Calculated properties

LaCeZn2As2O2 in P4mm was studied in r²SCAN, where its As 4p contribution to N(EF) in states per eV per As atom equals 0.003 and its O 2p contribution to N(EF) in states per eV per O atom equals 0.002.
Within r²SCAN, Na3Ce2MnS6 in C2/m is found to have a Ce 5d contribution to N(EF) in states per eV per Ce atom of 0.006, a Ce 4f contribution to N(EF) in states per eV per Ce atom of 5.11, a Mn 3d contribution to N(EF) in states per eV per Mn atom of 0.006 and a S 3p contribution to N(EF) in states per eV per S atom of 0.005.
FeAl2Si2 in C2/m was studied in r²SCAN, where its Fe 3d contribution to N(EF) in states per eV per Fe atom equals 0.57, its Al 3p contribution to N(EF) in states per eV per Al atom equals 0.11 and its Si 3p contribution to N(EF) in states per eV per Si atom equals 0.16.
Within r²SCAN, CoPt5 in C2/m is found to have a Co 3d contribution to N(EF) in states per eV per Co atom of 0.64 and a Pt 5d contribution to N(EF) in states per eV per Pt atom of 0.79.
Sc5Ni2Bi in I4/mcm was studied in r²SCAN, where its Sc 3d contribution to N(EF) in states per eV per Sc atom equals 0.99, its Ni 3d contribution to N(EF) in states per eV per Ni atom equals 0.30, its Bi 6s contribution to N(EF) in states per eV per Bi atom equals 0.012 and its Bi 6p contribution to N(EF) in states per eV per Bi atom equals 0.16.
Within r2SCAN+rVV10, (O2)RhF6 in P-1 is found to have a Rh 4d contribution to N(EF) in states per eV per Rh atom of 0.87, an O 2p contribution to N(EF) in states per eV per O atom of 0.37 and a F 2p contribution to N(EF) in states per eV per F atom of 0.14.
CeAmIn6 in P4/mmm was studied in r²SCAN, where its Ce 5d contribution to N(EF) in states per eV per Ce atom equals 0.54, its Ce 4f contribution to N(EF) in states per eV per Ce atom equals 0.68, its Am 6d contribution to N(EF) in states per eV per Am atom equals 0.50, its Am 5f contribution to N(EF) in states per eV per Am atom equals 0.40, its In 5s contribution to N(EF) in states per eV per In atom equals 0.064 and its In 5p contribution to N(EF) in states per eV per In atom equals 0.25.
Within r²SCAN, CrCo2Pt9 in P4/mmm is found to have a Cr 3d contribution to N(EF) in states per eV per Cr atom of 1.72, a Co 3d contribution to N(EF) in states per eV per Co atom of 0.68 and a Pt 5d contribution to N(EF) in states per eV per Pt atom of 0.96.
Within r²SCAN, SrCaZn in P4/nmm is found to have a Sr 4d contribution to N(EF) in states per eV per Sr atom of 0.58, a Ca 3d contribution to N(EF) in states per eV per Ca atom of 0.62 and a Zn 3d contribution to N(EF) in states per eV per Zn atom of 0.005.
Within r²SCAN, Li2CrTiSe4 in P2/m is found to have a Cr 3d contribution to N(EF) in states per eV per Cr atom of 0.22, a Ti 3d contribution to N(EF) in states per eV per Ti atom of 1.55 and a Se 4p contribution to N(EF) in states per eV per Se atom of 0.091.
Within r²SCAN, ZrTi2Cu in Immm is found to have a Zr 4d contribution to N(EF) in states per eV per Zr atom of 1.05, a Ti 3d contribution to N(EF) in states per eV per Ti atom of 0.96 and a Cu 3d contribution to N(EF) in states per eV per Cu atom of 0.17.
Within r²SCAN, Na2CrPuS4 in P2/m is found to have a Cr 3d contribution to N(EF) in states per eV per Cr atom of 0.12, a Pu 6d contribution to N(EF) in states per eV per Pu atom of 0.005, a Pu 5f contribution to N(EF) in states per eV per Pu atom of 0.14 and a S 3p contribution to N(EF) in states per eV per S atom of 0.032.
Within r²SCAN, CoPd4Pt3 in C2/m is found to have a Co 3d contribution to N(EF) in states per eV per Co atom of 0.67, a Pd 4d contribution to N(EF) in states per eV per Pd atom of 0.96 and a Pt 5d contribution to N(EF) in states per eV per Pt atom of 0.94.
RbCoUS3 in Cmcm was studied in r²SCAN, where its Co 3d contribution to N(EF) in states per eV per Co atom equals 0.18, its U 6d contribution to N(EF) in states per eV per U atom equals 0.12, its U 5f contribution to N(EF) in states per eV per U atom equals 1.06 and its S 3p contribution to N(EF) in states per eV per S atom equals 0.044.
VFeSb in P-3m1 was studied in r²SCAN, where its V 3d contribution to N(EF) in states per eV per V atom equals 0.34, its Fe 3d contribution to N(EF) in states per eV per Fe atom equals 0.38, its Sb 5s contribution to N(EF) in states per eV per Sb atom equals 0.007 and its Sb 5p contribution to N(EF) in states per eV per Sb atom equals 0.051.
Sr4Zn3 in R-3m was studied in r²SCAN, where its Sr 4d contribution to N(EF) in states per eV per Sr atom equals 0.68 and its Zn 3d contribution to N(EF) in states per eV per Zn atom equals 0.004.
Within r²SCAN, Mn2ZnGa in Pmmn is found to have a Mn 3d contribution to N(EF) in states per eV per Mn atom of 0.72, a Zn 3d contribution to N(EF) in states per eV per Zn atom of 0.016, a Ga 4s contribution to N(EF) in states per eV per Ga atom of 0.022 and a Ga 4p contribution to N(EF) in states per eV per Ga atom of 0.24.
Within r2SCAN+rVV10, CaFeSi in Cmme is found to have a Ca 3d contribution to N(EF) in states per eV per Ca atom of 0.082, a Fe 3d contribution to N(EF) in states per eV per Fe atom of 0.13 and a Si 3p contribution to N(EF) in states per eV per Si atom of 0.041.